Computed values

| Formula | Space group | Functional | D_calc [g/cc] | Energy above the convex hull of competing phases [meV/atom] | Energy of cohesion [eV per atom] | Fermi-level density of states [per eV per atom] |
|---|---|---|---|---|---|---|
| NbTcZr | I4mm | r²SCAN | 8.70 | 9 | 6.43 | 0.71 |